According to GGA-PBEsol, a tetragonal TiCoGe2(100) slab [P4/nmm] (3.7 Å thick film) has a surface energy of 1.51 J m⁻².

According to HSE06 hybrid DFT, P-site Sn (site 2 of 5) in orthorhombic Ga5AlP5Sb [Pmm2] (1 out of 20) has a computed E_LUMO − E_HOMO of 0.000 eV.

At the r2SCAN meta-GGA level, a neutral As vacancy in Zr5Si2As [Fmmm] (32-atom cell) shows a density of states within about 0.4 eV of the Fermi energy of 0.856 states/eV per atom.

At the r²SCAN+D4 level, a neutral vacancy on the Cs sublattice in orthorhombic Cs2Zn3S4 [Ibam] (36-site supercell, all Δμ = 0 relative to the elemental phases) (remark: doubtful: it includes the strain energy of another functional's geometry) shows a formation energy E_f of 3.86 eV.

At the HSE06+D3(BJ) level, monoclinic ZrTiVSe6 [Cm] shows a density of states within about 0.4 eV of the Fermi energy of 0.215 states/eV per atom, a spin polarization ratio near the Fermi energy of 29.09 %, a largest single-site spin moment (m_max) of 1.693 μB and a formation energy referenced to the C2/m phases of Ti2VSe6 and Zr2VSe6 of 11.40 meV per atom.

According to r²SCAN+SOC, monoclinic HfZrV2C3N [P2/m] (remark: doubtful: it includes the strain energy of another functional's geometry) has a ΔEf of -1.00 eV/atom.

At the r2SCAN meta-GGA level, Cu-site Cr (site 2 of 2) in tetragonal ordered Sr0.5Ca0.5CuF4 [I-4] (1 out of 8) shows a total magnetic moment per cell of 9 μB and a largest single-site spin moment (m_max) of 2.550 μB.

At the MS1 level, tetragonal Sr2Mn2OSe2F2 [I4/mmm] shows a largest single-site spin moment (m_max) of 4.370 μB.

According to r2SCAN meta-GGA, Ni5Cu2Au2 [Immm] has a density of states within about 0.4 eV of the Fermi energy of 0.962 states/eV per atom, a spin polarization ratio near the Fermi energy of -64.29 % and a largest single-site spin moment (m_max) of 0.592 μB.

At the r2SCAN meta-GGA level, Ge substituting for In (next to 2 As and 2 P) in In3Ga3PAs5 [Pm] (1 in 6) (remark: doubtful) shows an energy of substitution of 1.50 eV.

At the HSE06 hybrid DFT level, a neutral Pb-on-Te antisite (site 3 of 3) in Pb3Zn2S2Te3 [Cm] (30-atom cell) shows a computed maximum bandgap in the neighbourhood of the Fermi energy of 0.773 eV and a computed E_LUMO − E_HOMO of 0.773 eV.

According to GGA-PBEsol, Ni-site Ga in cubic Ti2Ni [Fd-3m] (1 out of 8) has a density of states within about 0.4 eV of the Fermi energy of 1.397 states/eV per atom.